Computed values

ULa2O6 in C2/m, monoclinic | r2SCAN meta-GGA | cell volume per atom 14.2 Å³/atom
ordered Zr0.5Ti0.5Ni3 in P63/mmc, hexagonal | r2SCAN meta-GGA | bulk elastic modulus 199 GPa
BaZr2N3 in P-3m1, (01-12) surface | r2SCAN meta-GGA | E_surf 0.99 J/m2
CuHgInTe3 in Cm | HSE06 hybrid DFT | calculated lowest direct bandgap 0.53 eV | calculated band gap with SOC 0.31 eV
Hf2ScGe3 in Pnma, orthorhombic | r2SCAN meta-GGA | heat of formation -0.75 eV per atom
NiCuAsO4 in P-1, triclinic | r²SCAN+U | calculated lowest direct bandgap 1.41 eV
Ba2Nd2Bi3 in R-3m | r²SCAN+rVV10 | bulk elastic modulus 21 GPa
Nb3TaLi4O12 in R3, rhombohedral | HSE06 hybrid DFT | volumetric mass density 5.36 g/cc | decomposition energy ΔE_d (compound minus competing phases) 2 meV per atom